Simulation summary

Calculations on O on C's site next to a vacancy of Si in 3C-SiC in F-43m (3C polytype, charge +1, spin 3/2, about C3v symmetry, nucleus: C with 4 Si at 1.88 to 1.89 Å, 2.92 Å from the atom with the most spin, mean of 6 alike) with r2SCAN on HSE06 geometries (remark: a state with opposed spins is lower; not HSE06's ground state; in a test radical the isotropic part was over 25% off the all-electron value) yield a ¹³C Fermi contact term a of 6.82 MHz and a ¹³C anisotropic hyperfine parameter b (A∥ = a + 2b) of 1.69 MHz.